With transition-state theory on optB88-vdW//r²SCAN+rVV10, we obtain for the reaction Ru(tmm)(CO)3 → Ru(tmm)(CO)2* + CO* (Ru(tmm)(CO)3 = tricarbonyl(trimethylenemethane)ruthenium) at a full inhibitor layer of iodoethane (bound by EtI → C2H4* + I* + ½ H2; 2.5 per nm²), less one molecule per cell, on bare Ru(0001) slab (1.57 nm² supercell, gas pressure 10 Pa) (remark: not checked against measurements; from a constrained structure, not a true saddle; the inhibitors move aside, over an unknown barrier; with estimated vibrations) a Arrhenius activation energy of the reaction from the adsorbed state (250 °C) of 0.36 eV, a log10 of the rate constant of the reaction from the adsorbed state in s⁻¹ (250 °C) of 9.6, a log10 of the reverse rate constant in s⁻¹ (250 °C) of 11.1 and a log10 of the forward rate per site in s⁻¹, ignoring the reverse reaction (250 °C) of 4.2. With transition-state theory on optB88-vdW//r²SCAN+rVV10, we obtain for the reaction O-H* + HfI4 → O-HfI3* + HI at a full inhibitor layer of trimethoxy(propyl)silane (bound by Si(nPr)(OMe)3 + H* → SiC5H13O2* + CH4O; 2.8 per nm²), less one molecule per cell, on non-crystalline SiO2 with 4.1 surface OH groups per square nanometer (1.45 nm² supercell, gas pressure 10 Pa) (remark: not checked against measurements; one patch of a glass that a learned potential made; the slab has a lower form; with estimated vibrations) a Arrhenius activation energy of the reaction from the adsorbed state (250 °C) of 0.59 eV, a log10 of the rate constant of the reaction from the adsorbed state in s⁻¹ (250 °C) of 7.5, a log10 of the reverse rate constant in s⁻¹ (250 °C) of 8.8, a log10 of the rate constant of desorption of the gaseous product in s⁻¹ (250 °C) of 12.2 and a log10 of the reaction probability per collision (250 °C) of 0.0.